First-principles data

HSE06 predicts that a slab cut parallel to the (100) plane of Ta$_{3}$V$_{2}$C$_{5}$ (~9 Å thick ({211} of the parent cubic lattice), outermost Ta replaced by Hf) has a calculated E$_{gap}$ of 0.0 eV.

HISS gives CoNiSn$_{4}$ (R$\bar{3}$m, no. 166) a calculated E$_{gap}$ of 0.0 eV.